Computed values

When the initial uptake of tetrakis(dimethylamido)molybdenum after the inhibitor butanethiol (100 Pa; a layer with a one-molecule gap in each cell wherever it stays) on bare TiN(100) vs. amorphous SiO₂ (4.1 OH nm⁻²) (precursor gas at 10 Pa) is calculated with transition-state theory on r²SCAN+rVV10 (no better than guessing on published processes) (remark: this method missed its lab check on sticking probabilities; first steps on ideal surfaces, not a film's selectivity; one patch of a glass that a learned potential made; the slab has a lower form; this approach missed its lab check on selectivity; uptake on SiO2 may be too high; uptake on TiN(100) is rough), the log10(rate on TiN(100) / rate on SiO₂) at 150 °C is -48.4, the log10(rate on TiN(100) / rate on SiO₂) at 250 °C is -41.2 and the log10(rate on TiN(100) / rate on SiO₂) at 350 °C is -36.3.